At the MS2 level, NbMn2 in P63/mmc shows a spin magnetic moment of Nb of 0.15 μ_B and a spin magnetic moment of Mn of 2.04 μ_B.
In the lab, Y5Sn3 (P63/mcm) shows a = 8.902, c = 6.536 Å (precipitate in Ti alloy). According to HSE06, Y5Sn3 in P63/mcm has a cell parameter a of 8.941 Å and a c-axis length of 6.578 Å.
Measurements on Y3Sc2Al3O12 (Ia-3d) find a band gap of 6.0 eV (garnet, 298 K). According to revPBE, Y3Sc2Al3O12 in Ia-3d has a calculated lowest direct bandgap of 4.38 eV.
As measured, CsNO3 (P31) has a = 10.95, c = 7.716 Å (II (trigonal), 298 K). At the r²SCAN level, CsNO3 in P31 shows a cell parameter a of 10.917 Å and a c-axis length of 7.738 Å.